sphalerite ZnTe, Zn-site Mn (MnZn), using elemental reference phases for the atomic chemical potentials by r²SCAN+rVV10 with HSE06 band edges (remark: not checked against measurements) → formation energy ΔE_f with the Fermi level at the center of the bandgap -0.05 eV, equilibrium charge state for a mid-gap Fermi level 0.00 e
ordered GeSe0.25S0.75 in P-1, S-site Sb (SbS), ordered alloy, Wyckoff site 2i with 3 Ge neighbors at an average distance of 2.44 Å, chemical potentials of the pure elements by rev-vdW-DF2 with HSE06 band edges (remark: not checked against measurements) → formation energy ΔE_f with the Fermi level at the center of the bandgap 1.58 eV, equilibrium charge state for a mid-gap Fermi level -1 e